Simulation summary

Crystal  Symmetry  System  Theory  Longest Nb–neighbour distance in the first coordination sphere [Å]  Average strain perpendicular to the loading direction [%]
TiNbO4  Cmmm  -2.25% uniaxial strain parallel to [100]  PBEsol  2.035  0.403
Li2TaNbO6  C2/m  -2.4% uniaxial strain parallel to [100]  PBEsol  2.041  0.510